First-principles data

compound; case; theory; remark; back-bond strength as mean ICOHP before modification, Zr–O bonds that stay intact at surface Zr bonding to 1 added Cl [eV]; final-state average ICOHP of the unbroken back bonds to O of surface Zr atoms having 1 added Cl neighbours [eV]
initially bare monoclinic ZrO2 (-111) surface at a HCl coverage of 6.8 nm⁻²; 1.33 nm² cell; r²SCAN+rVV10; "a rebuilt layer, which a real surface needn't reach; from a provisional projection"; -3.89; -4.10